DFT results

compound	case	functional	remark	integrated s spin density within the atom's PAW sphere [electrons]
a-InGaZnO4 at a low density of 5.24 g/cm³	H atom (neighbours Zn at 1.74 Å (which has 4 O); nearest O at 2.22 and 2.39 Å) with the most spin in its sphere at interstitial H (charge 0; as H on metal; nearest metals Zn at 1.7 Å, Zn at 2.3 Å, Zn at 2.9 Å, Ga at 3.1 Å and In at 3.4 Å)	HSE06 on r2SCAN geometries	a learned potential made the glass; this form is never the stable one in HSE06	0.291